Simulation summary

With r²SCAN+rVV10, we obtain for rhombohedral ScI$_3$ (space group No. 148) an electron density-of-states effective mass of 8.35 m_e, a minimum directional electron effective mass of 2.22 m_e, an electron effective mass in the heaviest direction of 7.04 m_e, a vertical energy gap from the conduction band edge to the next band up of 0.09 eV, a hole DOS mass of 2.62 m_e and a lowest hole effective mass in any crystal direction of 0.72 m_e.
Calculations on monoclinic InAlS$_2$ (space group No. 15) with r2SCAN yield an electron density-of-states effective mass of 0.31 m_e, a minimum directional electron effective mass of 0.10 m_e, an electron effective mass in the heaviest direction of 0.63 m_e, a vertical energy gap from the conduction band edge to the next band up of 2.75 eV, a hole DOS mass of 1.97 m_e and a lowest hole effective mass in any crystal direction of 0.23 m_e.
With r²SCAN+D4, we obtain for trigonal LiCu$_5$I$_6$ (space group No. 156) an electron density-of-states effective mass of 0.26 m_e, a minimum energy separation to the next conduction band for states near the CBM of 0.50 eV, a minimum directional electron effective mass of 0.24 m_e, an electron effective mass in the heaviest direction of 0.28 m_e, a vertical energy gap from the conduction band edge to the next band up of 0.81 eV and a hole DOS mass of 4.00 m_e.
Calculations on rhombohedral YInS$_3$ (space group No. 160) with r²SCAN+rVV10 yield an electron density-of-states effective mass of 0.25 m_e, a minimum directional electron effective mass of 0.23 m_e, an electron effective mass in the heaviest direction of 0.35 m_e, a vertical energy gap from the conduction band edge to the next band up of 2.73 eV, a hole DOS mass of 3.44 m_e and a lowest hole effective mass in any crystal direction of 1.40 m_e.
Calculations on hexagonal CrN (space group No. 194) with r2SCAN yield an electron density-of-states effective mass of 6.11 m_e, a minimum directional electron effective mass of 0.42 m_e, an electron effective mass in the heaviest direction of 8.15 m_e, a vertical energy gap from the conduction band edge to the next band up of 0.15 eV, a hole DOS mass of 5.72 m_e and a lowest hole effective mass in any crystal direction of 2.63 m_e.
Calculations on double perovskite Sr$_2$AlSbO$_6$ with r2SCAN yield an electron density-of-states effective mass of 0.33 m_e, a minimum directional electron effective mass of 0.34 m_e, an electron effective mass in the heaviest direction of 0.34 m_e, a vertical energy gap from the conduction band edge to the next band up of 2.94 eV, a hole DOS mass of 4.86 m_e and a lowest hole effective mass in any crystal direction of 1.71 m_e.
Calculations on AlOI (space group Pmmn) with r²SCAN+D4 yield an electron density-of-states effective mass of 1.75 m_e, a minimum energy separation to the next conduction band for states near the CBM of 0.16 eV, a minimum directional electron effective mass of 0.42 m_e, an electron effective mass in the heaviest direction of 4.03 m_e, a vertical energy gap from the conduction band edge to the next band up of 0.61 eV and a hole DOS mass of 2.54 m_e.
Calculations on monoclinic AgNO$_3$·H$_2$O (space group No. 5) with r²SCAN+D4 yield an electron density-of-states effective mass of 2.13 m_e, a minimum energy separation to the next conduction band for states near the CBM of 0.83 eV, a minimum directional electron effective mass of 0.82 m_e, a vertical energy gap from the conduction band edge to the next band up of 0.88 eV, a hole DOS mass of 7.15 m_e and a minimum VB1–VB2 splitting over states near the VBM of 0.04 eV.
With r2SCAN, we obtain for monoclinic NiCr$_2$Se$_4$ (space group No. 12) an electron density-of-states effective mass of 1.66 m_e, a minimum directional electron effective mass of 0.92 m_e, an electron effective mass in the heaviest direction of 2.72 m_e, a vertical energy gap from the conduction band edge to the next band up of 0.34 eV, a hole DOS mass of 1.13 m_e and a lowest hole effective mass in any crystal direction of 0.60 m_e.
With r²SCAN+rVV10, we obtain for cubic CaGeTe$_2$ (space group No. 227) an electron density-of-states effective mass of 1.98 m_e, a minimum directional electron effective mass of 0.44 m_e, an electron effective mass in the heaviest direction of 0.44 m_e, a vertical energy gap from the conduction band edge to the next band up of 0.23 eV, a hole DOS mass of 5.22 m_e and a lowest hole effective mass in any crystal direction of 0.82 m_e.
With r²SCAN+rVV10, we obtain for monoclinic NbS$_2$ICl (space group No. 8) an electron density-of-states effective mass of 1.26 m_e, a minimum directional electron effective mass of 0.72 m_e, an electron effective mass in the heaviest direction of 2.70 m_e, a vertical energy gap from the conduction band edge to the next band up of 0.68 eV, a hole DOS mass of 3.50 m_e and a lowest hole effective mass in any crystal direction of 1.35 m_e.
Calculations on LaAcO2Te (space group I4mm) with r2SCAN yield an electron density-of-states effective mass of 0.75 m_e, a minimum directional electron effective mass of 0.49 m_e, an electron effective mass in the heaviest direction of 2.35 m_e, a vertical energy gap from the conduction band edge to the next band up of 0.24 eV, a hole DOS mass of 3.70 m_e and a lowest hole effective mass in any crystal direction of 0.44 m_e.
With r²SCAN+rVV10, we obtain for LiBaAs (space group P-6m2) an electron density-of-states effective mass of 0.29 m_e, a minimum directional electron effective mass of 0.10 m_e, an electron effective mass in the heaviest direction of 0.56 m_e, a vertical energy gap from the conduction band edge to the next band up of 1.70 eV, a hole DOS mass of 0.57 m_e and a lowest hole effective mass in any crystal direction of 0.11 m_e.
With r²SCAN+rVV10, we obtain for rubidium tantalum sulfide (RbTaS3) (space group P6_3mc) an electron density-of-states effective mass of 1.11 m_e, a minimum directional electron effective mass of 0.93 m_e, an electron effective mass in the heaviest direction of 1.42 m_e, a vertical energy gap from the conduction band edge to the next band up of 1.57 eV, a hole DOS mass of 1.01 m_e and a lowest hole effective mass in any crystal direction of 0.91 m_e.
Calculations on glaserite-type Tl$_2$MoO$_4$ (space group No. 164) with r2SCAN yield an electron density-of-states effective mass of 5.60 m_e, a minimum directional electron effective mass of 1.42 m_e, an electron effective mass in the heaviest direction of 2.88 m_e, a vertical energy gap from the conduction band edge to the next band up of 0.52 eV, a hole DOS mass of 4.10 m_e and a lowest hole effective mass in any crystal direction of 1.50 m_e.
With r²SCAN+rVV10, we obtain for TlInS2 (space group P63/mmc) an electron density-of-states effective mass of 1.42 m_e, a minimum directional electron effective mass of 0.35 m_e, an electron effective mass in the heaviest direction of 2.87 m_e, a vertical energy gap from the conduction band edge to the next band up of 0.00 eV, a hole DOS mass of 1.11 m_e and a lowest hole effective mass in any crystal direction of 0.15 m_e.